Computed values

With r²SCAN+rVV10, we obtain for Ag(XeF2)2(PF6) (I4/mcm) an effective hole mass parallel to the ab plane of 1.0 mₑ and a hole effective mass along [001] of 0.54 mₑ. Calculations on RbBa2TaO5 (Immm) with r²SCAN yield a hole effective mass along the b axis of 4.0 mₑ, a hole effective mass along [001] of 7.2 mₑ and a hole effective mass along the a axis of 7.6 mₑ. With r²SCAN+U, we obtain for Ca2NiTiO6 (R-3) an effective hole mass parallel to the ab plane of 2.4 mₑ and a hole effective mass along [001] of 4.0 mₑ. Calculations on Tl2SrBr4 (C2/m) with r²SCAN+rVV10 yield a hole mass along an axis tilted 9° from [10−1] of 1.2 mₑ, a hole effective mass along the b axis of 1.8 mₑ and a hole mass along an axis tilted 12° from [101] of 4.9 mₑ. With r²SCAN, we obtain for CuZn2TeO6 (P21/c) a hole effective mass along the b axis of 4.4 mₑ, a m* of holes at 9° from the a-axis of 5.4 mₑ and an effective mass of holes at 9° to the ab-plane normal of 22 mₑ. With r²SCAN+U, we obtain for CdNi(TeO3)2 (P1) a hole mass along an axis tilted 21° from [110] of 1.3 mₑ, a hole mass along an axis tilted 15° from [101] of 1.7 mₑ and a hole mass along an axis tilted 28° from [011] of 3.4 mₑ. With r²SCAN+rVV10, we obtain for Rb2PmPuTe4 (P2/m) a hole effective mass along the b axis of 0.32 mₑ, a m* of holes at 3° from the a-axis of 0.78 mₑ and an effective mass of holes at 3° to the ab-plane normal of 3.7 mₑ. Calculations on BaIrO4 (P-1) with r²SCAN yield an effective mass of holes at 36° to the ac-plane normal of 8.8 mₑ, a hole effective mass mh* at 41° from [010] of 28 mₑ and a hole effective mass mh* at 34° from [001] of 46 mₑ.